Simulation summary

With r2SCAN+rVV10, we obtain for a freestanding ZrO2 membrane with (111) faces and 5 cation layers, derived from the polar oIII polymorph (Pca2_1) (polar axis along c, under -3% biaxial strain, clean surfaces labeled by the as-cut polarization) (remark: not checked against measurements; the film left that phase as it relaxed, and what it became depends on the search) a mean bond length of O bound to 3 cations (at the polarization's negative face) of 2.20 Å, a mean Bader charge of O bound to 3 cations (at the polarization's negative face) of -1.34 e, a mean bond length of O bound to 4 cations (at the polarization's negative face) of 2.19 Å and a mean Bader charge of O bound to 4 cations (at the polarization's negative face) of -1.34 e.
Calculations on a slab model of the tetragonal Hf0.5Zr0.5O2 (110) surface (P42/nmc, free-standing, 6 cation layers) (Miller indices referred to a 3.6 × 3.6 × 5.2 Å cell, alternating Hf and Zr planes, 2 O replaced by NH per 26 Å² cell on each surface) with r2SCAN+rVV10 (remark: not checked against measurements; it may have no barrier to the lower form; only metastable) yield a mean bond length of O bound to 3 cations (at the surface) of 2.13 Å and a mean Bader charge of O bound to 3 cations (at the surface) of -1.34 e.